Computed values

Task: estimate the r2SCAN+rVV10 with HSE06 band edges result for a Rh(111) contact to MgF2(101) (remark: this method failed a lab check: a barrier's change between two metals on one substrate).
Answer: n-type Schottky barrier 3.77 eV and p-type Schottky barrier 5.86 eV

Q: What does r2SCAN with HSE06 band edges give for ZnO(10-10) with a Re2P overlayer (remark: this method failed its lab check)?
A: The n-type Schottky barrier is 0.30 eV and the p-type Schottky barrier is 2.20 eV.

Task: estimate the r2SCAN+rVV10 with HSE06 band edges result for Re(0001) in contact with zircon-structured ZrSiO4(100).
Answer: n-type Schottky barrier 2.15 eV

Task: estimate the r2SCAN with HSE06 band edges result for 6H-SiC(0001) with a LaPt5 overlayer (remark: this method failed its lab check).
Answer: n-type Schottky barrier 1.47 eV and p-type Schottky barrier 1.44 eV

Q: What does r2SCAN with HSE06 band edges give for TaC on 4H-SiC(0001) (remark: this method failed its lab check)?
A: The n-type Schottky barrier is 0.24 eV and the p-type Schottky barrier is 2.90 eV.

Q: What does r2SCAN+rVV10 with HSE06 band edges give for Fe(110) in contact with BaO-terminated cubic perovskite-structured BaSnO3(001)?
A: The n-type Schottky barrier is -0.75 eV.

Q: What does r2SCAN with HSE06 band edges give for diamond(100) with a RuZn3 overlayer (remark: this method failed its lab check)?
A: The n-type Schottky barrier is 4.89 eV and the p-type Schottky barrier is 0.40 eV.

Task: estimate the r2SCAN+rVV10 with HSE06 band edges result for Ni(001) in contact with wurtzite-structured AlN(10−10).
Answer: n-type Schottky barrier 3.19 eV